DFT results

CoNiRuSi$_{6}$ (space group P3m1, no. 156) (under 1.5 GPa pressure) was studied in GGA-PBE, where its DOS within ~0.2 eV of E$_{F}$ equals 0.363 states/eV per atom.

Within LDA, nickel monosilicide (space group Pmmn, no. 59) ((010) in-plane biaxial strain of +2.4%) is found to have a DOS within ~0.2 eV of E$_{F}$ of 0.291 states/eV per atom, a ⟨v$_{F}$⟩ of 5.849 10⁵ m/s, an energy difference ΔE with respect to the unstrained lattice of 9.068 meV/atom and an average in-plane normal stress (+ tensile, − compressive) of 5.067 GPa.

L12 TaCo3 (space group Pm-3m) was studied in r2SCAN+rVV10, where its DOS within ~0.2 eV of E$_{F}$ equals 0.699 states/eV per atom and its ⟨v$_{F}$⟩ equals 3.047 10⁵ m/s.

CaCu$_{2}$P$_{2}$ (space group I4/mmm, no. 139) was studied in GGA-PBE, where its DOS within ~0.2 eV of E$_{F}$ equals 0.327 states/eV per atom.

AgNi (space group P3m1, no. 156) was studied in LDA, where its DOS within ~0.2 eV of E$_{F}$ equals 1.177 states/eV per atom, its ⟨v$_{F}$⟩ equals 2.391 10⁵ m/s, its spin polarisation in the vicinity of the Fermi level equals -65.76 % and its highest spin moment of any atom equals 0.531 μ_B.

Mo$_{2}$N$_{3}$Nb (space group P$\bar{6}$, no. 174) was studied in revTPSS, where its DOS within ~0.2 eV of E$_{F}$ equals 0.799 states/eV per atom.

Within PBE+D3(BJ), BiCuO$_{2}$ (space group P4mm, no. 99) is found to have a DOS within ~0.2 eV of E$_{F}$ of 0.188 states/eV per atom and a ⟨v$_{F}$⟩ of 5.218 10⁵ m/s.

CNTi$_{4}$ (space group I$\bar{4}$m2, no. 119) was studied in rSCAN, where its DOS within ~0.2 eV of E$_{F}$ equals 0.483 states/eV per atom.

As$_{4}$LaMn$_{4}$Rb (space group C2/m, no. 12) was studied in WC (remark: doubtful), where its DOS within ~0.2 eV of E$_{F}$ equals 0.269 states/eV per atom.

Within GGA-PBEsol, HfN$_{2}$Nb (space group P4/mmm, no. 123) is found to have a DOS within ~0.2 eV of E$_{F}$ of 0.423 states/eV per atom.

Ag$_{3}$In$_{2}$Sn (space group P4/mmm, no. 123) was studied in LAK, where its DOS within ~0.2 eV of E$_{F}$ equals 0.340 states/eV per atom.

Ba$_{2}$O$_{6}$RuTi (space group I4/mmm, no. 139) (keeping the Sr$_{2}$TiRuO$_{6}$ lattice) was studied in r²SCAN (remark: doubtful: the cells may be in different spin or electronic states, so their differences needn't come from the stated change), where its DOS within ~0.2 eV of E$_{F}$ equals 0.631 states/eV per atom.

Within LAK, MoN$_{3}$Ti$_{2}$ (space group I4/mmm, no. 139) is found to have a DOS within ~0.2 eV of E$_{F}$ of 0.519 states/eV per atom.

InGaTe3 (space group R32) was studied in GGA-PBEsol (remark: doubtful), where its DOS within ~0.2 eV of E$_{F}$ equals 0.088 states/eV per atom.

delta-tungsten mononitride (space group P$\bar{6}$m2, no. 187) ((0001) in-plane biaxial strain of +2%) was studied in r²SCAN, where its DOS within ~0.2 eV of E$_{F}$ equals 0.511 states/eV per atom and its ⟨v$_{F}$⟩ equals 6.970 10⁵ m/s.

Within GGA-PBE, BNbRe (space group Fmmm, no. 69) (+1.5% axial strain in the [001] direction) is found to have a DOS within ~0.2 eV of E$_{F}$ of 0.683 states/eV per atom, an energy difference ΔE with respect to the unstrained lattice of 3.380 meV/atom and a σ$_{uniaxial}$ (tensile > 0) of 5.770 GPa.